Simulation summary

With r2SCAN, we obtain for the (001) face of tetragonal NaCsTe (space group P4/nmm) a specific surface energy of 0.12 J/m².

With r2SCAN, we obtain for the (110) face of cubic Bi7Ni8MnY8 (space group F-43m) a specific surface energy of 1.13 J/m².

Calculations on the (100) face of monoclinic GaGeO3 (space group C2/c) with r2SCAN yield a specific surface energy of 0.30 J/m².

Calculations on the (211) surface of PdBi3 (space group Im-3) with r2SCAN yield a specific surface energy of 0.54 J/m².

With r²SCAN+rVV10, we obtain for the (101) face of tetragonal BeAg2SiS4 (space group I-4) a specific surface energy of 0.63 J/m².

Calculations on the (001) face of tetragonal SnIn6Pt2Pr (space group I4/mmm) with RPBE yield a specific surface energy of 0.55 J/m².

Calculations on the (211) face of tetragonal CuPt2Er (space group P4/mmm) with r2SCAN yield a specific surface energy of 1.69 J/m².

With r2SCAN, we obtain for the (110) face of tetragonal PdPr2BaO5 (space group P4/mbm) a specific surface energy of 1.41 J/m².

With r2SCAN, we obtain for the (100) face of monoclinic VIn7Cu8Se8S8 (space group C2) a specific surface energy of 0.48 J/m².

Calculations on the (0001) face of trigonal InSbSe (space group P-3m1) with r2SCAN yield a specific surface energy of 0.04 J/m².

With r²SCAN+rVV10, we obtain for the (411) face of tetragonal Bi2ZnTi4 (space group I4/mcm) a specific surface energy of 1.41 J/m².

With r2SCAN, we obtain for the (120) face of orthorhombic Ga2ZnGeN4 (space group Pmn21) a specific surface energy of 1.84 J/m².

Calculations on the (101) face of tetragonal SnGeO4 (space group P-421m) with r2SCAN yield a specific surface energy of 1.18 J/m².

Calculations on the (221) surface of Mo2IrB2 (space group Pnnm) with r2SCAN yield a specific surface energy of 2.48 J/m².

Calculations on the (100) face of monoclinic C4S2F12 (space group P21/c) with r²SCAN+rVV10 yield a specific surface energy of 0.09 J/m².

With r2SCAN, we obtain for the (10-12) face of trigonal Hf2ScN3 (space group P-3m1) a specific surface energy of 1.64 J/m².